the reaction of TaCl5 with PH3 to form Ta(PH2)Cl4 and HCl in the gas phase was studied in PBE0-D3(BJ)//ωB97X-D3(BJ) (remark: the same calculation in ωB97M-V missed its lab check on transition metals' reaction enthalpies), where its ΔH of reaction at 298 K equals 76.7 kJ mol⁻¹.
Within r2SCAN-D4//ωB97X-D3(BJ), the gas-phase protolysis Ga(C2H5)2(OH) + H2O → Ga(C2H5)(OH)2 + C2H6 is found to have a ΔH of reaction at 298 K of -87.1 kJ mol⁻¹.
Within ωB97M-V//ωB97X-D3(BJ), the gas-phase ligand exchange ScHBr2 + BH3 → ScH2Br + BH2Br (remark: not checked against measurements) is found to have a ΔH of reaction at 298 K of 134.8 kJ mol⁻¹, a Gibbs free energy of the products relative to the reactants at 100 °C and 1 bar of 129.5 kJ mol⁻¹, a Gibbs free energy of the products relative to the reactants at 200 °C and 1 bar of 127.7 kJ mol⁻¹, a Gibbs free energy of the products relative to the reactants at 300 °C and 1 bar of 125.7 kJ mol⁻¹ and a Gibbs free energy of the products relative to the reactants at 400 °C and 1 bar of 123.6 kJ mol⁻¹.
the gas-phase silylation Cu(iPr-amd) + Si2Cl6 → Cu(SiCl3) + SiCl3N(C(CH3)(NCH(CH3)2))(CH(CH3)2) (iPr-amd: N,N'-diisopropylacetamidinate) was studied in PW6B95-D3(BJ)//ωB97X-D3(BJ) (remark: not checked against measurements), where its ΔH of reaction at 298 K equals -106.2 kJ mol⁻¹.